Sc4Ga5Si2 (P2/m) by DFT (r2SCAN) → Re ε_r at 633 nm wavelength 2.1, imaginary dielectric function ε_2(633 nm) 21
Sc-Zn-Ga compound ScZnGa6 (Cmmm, No. 65) by DFT (r2SCAN) → Re ε_r at 633 nm wavelength -30, imaginary dielectric function ε_2(633 nm) 35
Sr-In-Al compound SrInAl (Pnma, No. 62) by DFT (r2SCAN) → Re ε_r at 633 nm wavelength 8.7, imaginary dielectric function ε_2(633 nm) 30
Sc-Ti-Ni-Sn compound ScTiNi2Sn2 (R3m, No. 160) by DFT (r2SCAN) → Re ε_r at 633 nm wavelength 9.1, imaginary dielectric function ε_2(633 nm) 22
Ti4GeSi3 (P21/m, No. 11) by DFT (r2SCAN) → Re ε_r at 633 nm wavelength 1.0, imaginary dielectric function ε_2(633 nm) 19
Mg-Al compound MgAl5 (Amm2, No. 38) by DFT (r2SCAN) → Re ε_r at 633 nm wavelength -55, imaginary dielectric function ε_2(633 nm) 19
scandium zirconium boride (ScZrB24) (R-3m, No. 166) by DFT (r2SCAN) → Re ε_r at 633 nm wavelength 4.0, imaginary dielectric function ε_2(633 nm) 3.1
FeCuSb2 (P-3m1) by DFT (r2SCAN) → Re ε_r at 633 nm wavelength -9.0, imaginary dielectric function ε_2(633 nm) 26
Y2Pd3GaSn4 (P-4m2) by DFT (r2SCAN) → Re ε_r at 633 nm wavelength 3.3, imaginary dielectric function ε_2(633 nm) 23
Ca2GaSn2 (P4/mbm) by DFT (r2SCAN) → Re ε_r at 633 nm wavelength -0.21, imaginary dielectric function ε_2(633 nm) 19
Sr-Cu-Al compound SrCu3Al5 (Cmcm, No. 63) by DFT (r2SCAN) → Re ε_r at 633 nm wavelength -1.1, imaginary dielectric function ε_2(633 nm) 23
Ba2Pd6ZnGa (C2/m) by DFT (r2SCAN) → Re ε_r at 633 nm wavelength 5.7, imaginary dielectric function ε_2(633 nm) 19
strontium iridium phosphide (SrIr4P3) (P4/mmm, No. 123) by DFT (r2SCAN) → Re ε_r at 633 nm wavelength 6.8, imaginary dielectric function ε_2(633 nm) 19
Sr-Au-Al compound Sr2Au2Al (C2/m, No. 12) by DFT (r2SCAN) → Re ε_r at 633 nm wavelength -8.8, imaginary dielectric function ε_2(633 nm) 13
yttrium platinum tin germanide (Y2Pt4SnGe3) (P-4m2, No. 115) by DFT (r2SCAN) → Re ε_r at 633 nm wavelength -4.1, imaginary dielectric function ε_2(633 nm) 15
Li-Ac-Pt-In compound LiAcPt2In (I-4m2, No. 119) by DFT (r2SCAN) → Re ε_r at 633 nm wavelength -4.5, imaginary dielectric function ε_2(633 nm) 10
YNiCu (P-6m2) by DFT (r2SCAN) → Re ε_r at 633 nm wavelength -5.2, imaginary dielectric function ε_2(633 nm) 21
Co-Ni compound Co2Ni (I41/amd, No. 141) by DFT (r2SCAN) → Re ε_r at 633 nm wavelength -9.3, imaginary dielectric function ε_2(633 nm) 19
Mn-Ni-Pt-Al compound MnNiPtAl (I-4m2, No. 119) by DFT (r2SCAN) → Re ε_r at 633 nm wavelength -0.60, imaginary dielectric function ε_2(633 nm) 13
yttrium rhodium platinum silicide (Y2RhPt3Si4) (P-4m2, No. 115) by DFT (r2SCAN) → Re ε_r at 633 nm wavelength -0.52, imaginary dielectric function ε_2(633 nm) 13
calcium nickel germanide (Ca3Ni2Ge3) (Cmcm, No. 63) by DFT (r2SCAN) → Re ε_r at 633 nm wavelength -2.4, imaginary dielectric function ε_2(633 nm) 14
tungsten molybdenum carbide (WMoC2) (Imm2, No. 44) by DFT (r2SCAN) → Re ε_r at 633 nm wavelength 14, imaginary dielectric function ε_2(633 nm) 20
Ru5Ir (P-62m) by DFT (r2SCAN) → Re ε_r at 633 nm wavelength 9.1, imaginary dielectric function ε_2(633 nm) 55
Ba3Ag2P4 (C2/m) by r²SCAN+rVV10 → Re ε_r at 633 nm wavelength 6.7, imaginary dielectric function ε_2(633 nm) 7.6
titanium nickel phosphide (TiNiP2) (P4/nmm, No. 129) by DFT (r2SCAN) → Re ε_r at 633 nm wavelength 0.65, imaginary dielectric function ε_2(633 nm) 28
CaPtAu (Imma) by DFT (r2SCAN) → Re ε_r at 633 nm wavelength -8.1, imaginary dielectric function ε_2(633 nm) 17
niobium platinum germanide (Nb6PtGe) (Pm-3, No. 200) by DFT (r2SCAN) → Re ε_r at 633 nm wavelength -8.5, imaginary dielectric function ε_2(633 nm) 38
Sc2In2S (R-3m) by DFT (r2SCAN) → Re ε_r at 633 nm wavelength -4.7, imaginary dielectric function ε_2(633 nm) 15
Ba-Au-Al compound BaAu10Al2 (Fmmm, No. 69) by DFT (r2SCAN) → Re ε_r at 633 nm wavelength -15, imaginary dielectric function ε_2(633 nm) 22
La-Pt-Cu-Al compound LaPt2CuAl (I-4m2, No. 119) by DFT (r2SCAN) → Re ε_r at 633 nm wavelength -3.7, imaginary dielectric function ε_2(633 nm) 14
Ni-Zn compound NiZn4 (I4/m, No. 87) by DFT (r2SCAN) → Re ε_r at 633 nm wavelength -7.7, imaginary dielectric function ε_2(633 nm) 26
Hf8Zr3 (R-3m) by DFT (r2SCAN) → Re ε_r at 633 nm wavelength -6.1, imaginary dielectric function ε_2(633 nm) 15